Compound; Space group; System; Method; Remark; Highest local vibrational mode (LVM) frequency with only this atom allowed to move [cm-1]; Einstein wavenumber along the intermediate principal axis (all other atoms fixed) [cm-1]; Lowest principal Einstein frequency of the atom with the rest of the lattice held fixed [cm-1]
monoclinic HfO2; P21/c; C on O's site next to In on Hf's site, charge +3, at a 3-fold site of O, C1 symmetry, atom: the defect's C, with 3 O, 1 In and 2 Hf as neighbours; r²SCAN; the structure may be metastable in r2SCAN; 941; 830; 735
low quartz (O2Si); -; nearest-neighbor C_O–Ge_Si pair, charge -2, C1 symmetry, atom: the defect's C, with 2 Si and 1 Ge as neighbours; r²SCAN; -; 1010; 929; 370
beta-Si3N4; P63/m; B on Si's site next to C on N's site, charge +1, C1 symmetry, atom: the defect's B, with 3 N as neighbours; r²SCAN; -; 958; 929; 564
4H-CSi; -; nearest-neighbor C_i–N_i pair, 4H polytype, charge +1, Cs symmetry, atom: the defect's N, with 1 C and 3 Si as neighbours; r²SCAN; -; 905; 727; 650